DFT results

r2SCAN run on BaBr2·2H2O (C2/c) finished: electronic permittivity = 3.01, ionic permittivity = 5.55, refractive index = 1.73, birefringence = 0.031, reflectance below the gap = 0.072, electronic polarisability = 13.8 Å³ per formula unit; vs experiment: refractive index 1.7266 (monoclinic, anisotropic crystal)
r²SCAN+U run on tetragonal Ge4 Mn2 O12 Zr1 (#125), T = 600 K finished: frequency below which heat is carried (50%) = 57 cm-1, frequency below which heat is carried (90%) = 267 cm-1